At the LAK on r²SCAN geometries level, an In atom (bonded to 5 O; 3.22 Å from the defect) at an O vacancy (charge 0; the missing O was bonded to 1 In and 2 Ga; nearest metals Ga at 1.7 Å, Ga at 1.8 Å, In at 2.6 Å, In at 3.2 Å and Zn at 3.5 Å) in amorphous In-Ga-Zn oxide (In:Ga:Zn = 2:3:1) (remark: such values missed their lab check, which had only other elements; a learned potential made the glass) shows a QCC C_Q for In-115 of 129 MHz.
At the HSE06 on r²SCAN geometries level, an In atom (with a share of the trapped electrons; neighbours O at 2.10, 2.19 and 2.26 Å; nearest metal In at 3.26 Å; 1.86 Å from the defect) at an O vacancy (charge 0; the missing O was bonded to 4 In; nearest metals In at 1.9 Å, In at 2.3 Å, In at 2.5 Å, In at 2.7 Å and Zn at 3.1 Å) in In-Zn-O in the amorphous phase (In:Zn at. ratio 5:1) (remark: such values missed their lab check, which had only other elements; a learned potential made the glass; it may ionize in a larger cell) shows a QCC C_Q for In-115 of -281 MHz and a quadrupolar asymmetry of 0.29.